Computed values

Cu-for-W substitution at the CSL interface of tetragonal WSi<sub>2</sub>(110) and TiN(111) (N-terminated), one solute atom per 0.71 nm², matched at 4:9 surface cells, rotated by 0.2°, TiN strained by 1.2% and 0.4% | r2SCAN (remark: this method missed its lab check; an idealized interface, with no sites tried inside the TiN; the fracture surfaces are metastable) | ΔW<sub>sep</sub> per solute atom (Rice-Wang), solute on the TiN fracture surface, negative for embrittlement: -1.02 eV | W<sub>sep</sub>(segregated) − W<sub>sep</sub>(clean) per unit area, solute on the TiN fracture surface: -0.23 J/m²
InGaZnO<sub>4</sub> (IGZO) (P2/m), complex of antisite Zn on the Ga sublattice and a Hf-for-In substitution, Ga and Zn ordered in rows, charge +1, spin 1/2, on the In site with 6 O at a mean 2.19 Å, about Cs symmetry, nucleus: O with 1 Ga at 1.94 Å and 2 Zn at 2.05 Å, with the most spin | HSE06 | oxygen-17 hyperfine interaction tensor eigenvalue closest to zero: 69.3 MHz | intermediate-magnitude principal value of the ¹⁷O hyperfine tensor: 69.6 MHz | ¹⁷O A-tensor eigenvalue of largest magnitude: -305 MHz | core-polarisation term of the isotropic ¹⁷O HFCC: 107 MHz